First-principles data

## AlSb (space group F-43m) doped with 2.7×10²⁰ cm⁻³ Sn occupying 1.56% of the Al sublattice, ordered array of neutral impurities with -43m local symmetry, at the pure host's r2SCAN+rVV10 lattice parameters
DFT-r2SCAN results
remark: not checked against measurements
average distance from Sn to its nearest neighbors: 2.854 Å
magnitude of the Sn off-centring from the lattice site: 0.00 Å
average distance from the original host atom to its nearest neighbors before substitution: 2.667 Å

## individual Al adatom on Ru(0001) at +3% (tensile) in-plane biaxial strain
RPBE results
remark: not checked against measurements
lowest-barrier direction's hop activation energy: 0.212 eV